First-principles data

| Formula | Case | Theory | Remark | lg(k_fwd/s⁻¹) at 200 °C | lg(k_fwd/s⁻¹) at 300 °C | lg(k_fwd/s⁻¹) at 400 °C | log10 of the reaction probability per gas-surface collision at 300 °C |
|---|---|---|---|---|---|---|---|
| reaction Rh(C2H4)2(acac)* → Rh(CH3C(O)CHC(CH2)O)(C2H4)2* + H* on Rh(111) precovered with 15.9 Zn per nm² | 1.57 nm² cell, acac: acetylacetonate | harmonic transition-state theory on r²SCAN+rVV10//rev-vdW-DF2 | the same calculation in rev-vdW-DF2 missed its lab check on clean surfaces' barriers; the slab's lower magnetic state isn't used; may be too fast, as any rise to the separated fragments isn't counted | -0.1 | 2.0 | 3.5 | -7.6 |